{"formula": "ordered Ta0.5Nb0.5N", "sg": "Pmm2", "xc": "WC", "density of states N(E) averaged over approximately E_F ± 0.2 eV [states/eV per atom]": 0.064}
{"formula": "LaYV2O8", "sg": "I-4", "case": "(100) plane strained biaxially by -3%", "xc": "DFT (r2SCAN)", "lowest optical phonon frequency at Γ (imaginary shown as negative) [cm-1]": 113.4, "average ε_∞": 4.659, "mean long-wavelength refractive index": 2.159}
{"formula": "Mg2HgZn2S5", "sg": "R3m", "xc": "HSEsol", "computed energy gap [eV]": 2.01}
{"formula": "Ba3Mg2As4", "sg": "C2/m", "xc": "rev-vdW-DF2", "remark": "doubtful: the cell isn't fully relaxed", "atomic volume [Å³ per atom]": 30.3}
{"formula": "Rb2VI3F", "sg": "Immm", "xc": "hybrid DFT (HSE06)", "largest single-site spin moment (m_max) [μ_B]": 2.458}
{"formula": "Sn3Pb5O12", "sg": "P1", "case": "(001) plane strained biaxially by +1%", "xc": "DFT (r2SCAN)", "remark": "doubtful", "average ε_∞": 6.304, "mean long-wavelength refractive index": 2.511}
{"formula": "ordered Zr2Al0.5Ga0.5", "sg": "I422", "xc": "DFT-PBEsol", "elastic tensor component C33 [GPa]": 145.7, "elastic tensor component C44 [GPa]": 75.51, "polarization-averaged intraband plasma energy [eV]": 3.494, "basal-plane Drude plasma energy ħω_p [eV]": 3.090, "c-axis Drude plasma frequency [eV]": 4.188, "direction-averaged resistivity scaling figure of merit (ρ_0λ) [10⁻¹⁶ Ω m²]": 13.99}
{"formula": "AgBiF4", "sg": "I4_1/amd", "xc": "vdW-DF", "computed minimum vertical band gap [eV]": 2.929}
{"formula": "AuFe2Zn", "sg": "P4/mmm", "xc": "DFT (r2SCAN)", "density of states N(E) averaged over approximately E_F ± 0.2 eV [states/eV per atom]": 0.566, "average electron speed at the Fermi level [10⁵ m/s]": 4.619, "degree of spin polarisation around E_F [%]": -50.57, "largest single-site spin moment (m_max) [μ_B]": 3.009}
{"formula": "Mg2Zn3S4Te", "sg": "R3m", "xc": "hybrid DFT (HSE06)", "computed minimum vertical band gap [eV]": 1.166}
{"formula": "CdAt3", "sg": "C2", "xc": "DFT (LDA)", "lowest optical phonon frequency at Γ (imaginary shown as negative) [cm-1]": 25.44}
{"formula": "GaAl2P2As", "sg": "P3m1", "xc": "DFT (r2SCAN)", "atomic volume [Å³ per atom]": 21.2}
{"formula": "PdPtSn2S8", "sg": "P-1", "xc": "r2SCAN0", "computed minimum vertical band gap [eV]": 2.494}
{"formula": "wurtzite CdS", "sg": "P6_3mc", "xc": "LC-ωPBE", "computed minimum vertical band gap [eV]": 7.059, "observed": "band gap 2.4 eV (bulk)"}
{"formula": "Cu2TeI5Br", "sg": "P1", "xc": "HSE06+D3(BJ)", "remark": "doubtful", "directionally averaged hole effective mass (harmonic mean) [m0]": 0.646}
{"formula": "PbBe7S5Se3", "sg": "P3m1", "xc": "GAM", "atomic volume [Å³ per atom]": 18.0}
{"formula": "ZrNi2Cu", "sg": "I4/mmm", "xc": "DFT-PBEsol", "Debye characteristic temperature from elastic data [K]": 401.0}
{"formula": "CuGa3Sb2Te2", "sg": "P-4m2", "xc": "DFT (r2SCAN)", "remark": "without LO-TO splitting", "highest Γ-point phonon frequency [cm-1]": 229}
{"formula": "CsLuSe2", "sg": "P63/mmc", "case": "on the lattice of CsLuS2", "xc": "r2SCAN+D3(BJ)-ATM", "computed energy gap [eV]": 1.89}
{"formula": "Bi2O2S", "sg": "Pnnm", "case": "P = 8 GPa", "xc": "AM05", "computed energy gap [eV]": 0.77}
{"formula": "YIn2AlN4", "sg": "I-4", "xc": "DFT (LDA)", "formation enthalpy [eV atom⁻¹]": -0.89}
{"formula": "AlPS2Se2", "sg": "P1", "xc": "hybrid DFT (HSE06)", "computed energy gap [eV]": 2.75}
{"formula": "diamond-cubic Ge", "case": "P = 2 GPa", "xc": "DFT-PBEsol", "average lattice thermal conductivity at 300 K [W/(m·K)]": 54.75, "mean phonon thermal conductivity κ_ph at 300 K, excluding phonon-isotope scattering [W/(m·K)]": 61.27, "observed": "Ge (Fd-3m) at ambient pressure: thermal conductivity 0.599 W/(cm K) (300 K, high-purity)"}
{"formula": "SrCaIr4Ge4", "sg": "Cmmm", "case": "(001) plane strained biaxially by +1%", "xc": "PET-OMat-S (machine-learned potential)", "remark": "without LO-TO splitting", "highest Γ-point phonon frequency [cm-1]": 248}
{"formula": "InGaAl3As5", "sg": "R3m", "xc": "GFN1-xTB (tight binding)", "remark": "without LO-TO splitting", "highest Γ-point phonon frequency [cm-1]": 360}
{"formula": "Cu4MnSe4", "sg": "I-42m", "xc": "PET-OMat-S (machine-learned potential)", "bulk modulus B [GPa]": 62}
{"formula": "Cd5S2Se2Te", "sg": "Imm2", "xc": "DFT (r2SCAN)", "electron effective mass [m0]": 0.11}
{"formula": "NiPt3Au4", "sg": "R-3m", "xc": "DFT-PBEsol", "density of states N(E) averaged over approximately E_F ± 0.4 eV [states/eV per atom]": 0.933, "degree of spin polarisation around E_F [%]": -20.60, "frequency of the highest optical mode at Γ in the computed cell [cm-1]": 195.9, "largest single-site spin moment (m_max) [μ_B]": 0.448, "mixing energy relative to PtAu and NiAu in the R-3m structure [meV/atom]": -7.849}
{"formula": "Ta2Al5Co", "sg": "Cmmm", "xc": "PBEsol+SOC", "remark": "not the ground state; doubtful: it includes the strain energy of another functional's geometry", "mixing energy relative to TaAl3 and TaCo3 in the I4/mmm structure [meV/atom]": 124.3}
{"formula": "ScGaAu2O6", "sg": "P2/m", "xc": "DFT-PBEsol", "remark": "doubtful", "static k value": 29.2}
{"formula": "Rb4AlGa3Si2Ge2", "sg": "Imm2", "case": "+1.6% uniaxial strain parallel to [001]", "xc": "DFT (r2SCAN)", "atomic volume [Å³ per atom]": 30.2}
{"formula": "CaTiF5", "sg": "C2/c", "xc": "DFT (LDA)", "largest single-site spin moment (m_max) [μ_B]": 0.799}